First-principles data

Q: What does r²SCAN give for the (110) surface of InAlBi2 [I-42d]?
A: The E_surf is 0.39 J m⁻².

Task: estimate the r²SCAN result for the (1-11) surface plane of Ag16TiGe7O24 [#1].
Answer: E_surf 0.68 J m⁻²

Q: What does r²SCAN+rVV10 give for the (102) surface plane of C2ONSF [#29]?
A: The E_surf is 0.14 J m⁻².

Task: estimate the PBEsol result for the (011) surface plane of La3Pd4Zn4 [#71].
Answer: E_surf 1.07 J m⁻²

Task: estimate the r²SCAN result for the (012) surface of InGaGeS [I212121].
Answer: E_surf 0.62 J m⁻²

Q: What does r²SCAN give for the (111) surface plane of Cu3AsTe4 [#121]?
A: The E_surf is 0.33 J m⁻².

Q: What does r²SCAN give for the (001) surface plane of Ba16YAg8Sc7O32 [#139]?
A: The E_surf is 1.12 J m⁻².

Q: What does r²SCAN give for the (110) surface plane of Y5Al3C4 [#127]?
A: The E_surf is 1.37 J m⁻².